First-principles data

* reaction BOCl(g) → BCl(g) + O(g): ωB97M-V//ωB97X-D3(BJ) (remark: not checked against measurements) bond dissociation energy at 0 K 8.18 eV
* CH₃NC(CH₃)(O)O(ads) → CH₃C(O)O(ads) + CH₃N(ads) on Cu(111): harmonic transition-state theory on r2SCAN+rVV10//rev-vdW-DF2 (remark: the same calculation in rev-vdW-DF2 missed its lab check on barriers) log10 of the forward rate constant in s⁻¹ (200 °C) 8.6, log10 of the forward rate constant in s⁻¹ (300 °C) 9.5, log10 of the forward rate constant in s⁻¹ (400 °C) 10.1, log10 of the backward rate constant in s⁻¹ (300 °C, per site at unit coverages) -3.0
* clean (0001) surface of ruthenium, reaction Hf(NEtMe)4 → Hf(NEtMe)3* + NEtMe* (Hf(NEtMe)4 = tetrakis(ethylmethylamido)hafnium) at a full inhibitor layer of aniline (bound by aniline → C6H6N* + ½ H2; 1.9 per nm²), 1.57 nm² surface unit cell: rev-vdW-DF2//r2SCAN+rVV10 (remark: not checked against measurements) transition-state energy (relative to the separated reactants) 0.77 eV, activation barrier (from the adsorbed state) 1.78 eV, shift of the transition-state energy by the inhibitor (inhibited less uninhibited surface, each at its best site) 3.09 eV, reaction energy (from the separated reactants to the adsorbed products) -0.77 eV
* reaction Sc(Me-amd)Cp2(g) + 3 Al(C2H5)3(g) → Al3Sc(s) + 12/5 CpH(g) + 9 C2H4(g) + 2 HCN(g) + 29/5 H2(g), Me-amd: N,N'-dimethylacetamidinate: RPBE//rev-vdW-DF2 (remark: this method missed its lab check, putting depositions too far uphill) electronic reaction energy 12.11 eV, reaction free energy with each gas at 1 bar (200 °C) 0.69 eV, reaction free energy with each gas at 1 bar (300 °C) -1.30 eV, reaction free energy with each gas at 1 bar (400 °C) -3.28 eV